Simulation summary

r2SCAN gives a (010)-oriented Ti4MgN5 surface (space group Immm, No. 71) a work function of 2.75 eV. r2SCAN predicts that the (001) surface of Li7NbO6 (space group P1) (remark: may be polar) has a surface energy of 0.78 J/m². evGW0 from r²SCAN predicts that orthorhombic SnZnN2 (space group Pna21, No. 33) has a least direct gap by evGW0 of 1.39 eV. HSE06 predicts that Ga2CuAsSe2 (space group I-4m2, No. 119) (temperature: 300) has a lattice thermal conductivity in its best direction at 300 K by the Boltzmann equation in HSE06 of 9.78 W/(m K), a mean lattice thermal conductivity with one isotope of each element at 300 K by the Boltzmann equation in HSE06 of 8.73 W/(m K), a share of the heat-carrying phonons' scattering that is by four-phonon collisions at 300 K by the Boltzmann equation in HSE06 of 13.5 %, a free path beyond which half of the heat is carried at 300 K by the Boltzmann equation in HSE06 of 123.9 nm, a lattice thermal conductivity along a at 300 K by the Boltzmann equation in HSE06 of 9.78 W/(m K) and a lattice thermal conductivity along b at 300 K by the Boltzmann equation in HSE06 of 9.78 W/(m K).